DFT results

Task: estimate the GGA-PBEsol result for cesium germanium tribromide [Pm-3m] (same cell size and shape as CsSnBr3).
Answer: hole mass (harmonic mean over directions) 0.120 m_e

Task: estimate the PET-OMat-S (machine-learned potential) result for tetragonal tungsten disilicide (under uniaxial strain of +1% in the [001] direction).
Answer: energy relative to the unstrained cell 1.801 meV/atom and uniaxial stress, positive in tension 4.235 GPa

Task: estimate the GGA-PBE result for YAl5N6 [P3m1].
Answer: electron effective mass 0.37 m_e

Task: estimate the GGA-PBEsol result for PtMg2 [Fm-3m].
Answer: volume 20.1 Å³/atom

Task: estimate the PBE+D3(BJ) result for LiScS2 [P3m1] (+1% (0001) biaxial strain).
Answer: strain normal to the (0001) plane -1.043 %

When TlCl (CsCl structure, Pm-3m) is measured, the smallest direct gap is 3.41 eV (4.2 K, X6+ to X6-).
Q: What does GGA-PBEsol give for TlCl [Fm-3m]?
A: The theoretical smallest direct gap is 2.107 eV.

Task: estimate the HSE result for Sn3P4 [P6_3/m] (remark: doubtful: the step to a band edge, which was taken from another method's bands, may not hold here).
Answer: theoretical band gap 0.00 eV

Q: What does GGA-PBE give for Hf2ZrTiO8 [P-4m2] (at 3 gigapascals)?
A: The lattice constant a is 3.541 Å, the lattice constant c is 10.38 Å, the density is 7.960 g/cm³, the mean distance to the nearest neighbour is 2.027 Å, the shortest distance from Zr to its first shell of neighbours is 2.051 Å and the longest distance from Zr to its first shell of neighbours is 2.051 Å.

Q: What does DFT-LDA give for arsenic nitride [Cmc2_1]?
A: The shear modulus (Hill average) is 45.78 GPa, the Young's modulus (Hill average) is 108.2 GPa, the Poisson's ratio (Hill average) is 0.181, the longitudinal speed of sound in a polycrystal is 4.639 km/s and the transverse speed of sound in a polycrystal is 2.895 km/s.

Q: What does GGA-PBE give for InGaAl2N4 [Cm]?
A: The volume is 12.2 Å³/atom.

Task: estimate the MACE-MPA-0 (machine-learned potential) result for La3TiSc2O9 [Cmmm] (remark: without LO-TO splitting).
Answer: highest zone-center phonon 740 cm-1

Q: What does GGA-PBEsol give for ScBi2FeO6 [R3] (sheared by +6.75% between the [11-20] and [0001] axes) (remark: not the ground state)?
A: The largest spin moment on one atom is 3.664 μB, the energy relative to the unstrained cell is 7.260 meV/atom and the shear stress is 2.639 GPa.

Task: estimate the DFT-LDA result for CrMoN2 [P-3m1] (remark: doubtful).
Answer: density of states within about 0.2 eV of the Fermi level 0.638 states/eV per atom and mean Fermi velocity 4.580 10⁵ m/s

Task: estimate the MACE-MPA-0 (machine-learned potential) result for AlBNP [P3m1].
Answer: formation energy -0.71 eV/atom

Task: estimate the GGA-PBE result for Mg6SnZnSe8 [C2/m].
Answer: lattice constant a 13.65 Å, lattice constant b 7.877 Å, lattice constant c 6.828 Å, density 4.613 g/cm³, mean distance to the nearest neighbour 2.746 Å and β of the conventional cell 109.5 °

Q: What does SevenNet-l3i5 (machine-learned potential) give for TlAlSiO4 [P6_3]?
A: The elastic constant C11 is 100.5 GPa, the elastic constant C12 is 34.03 GPa, the elastic constant C13 is 40.75 GPa, the elastic constant C33 is 180.4 GPa and the elastic constant C44 is -7.99 GPa.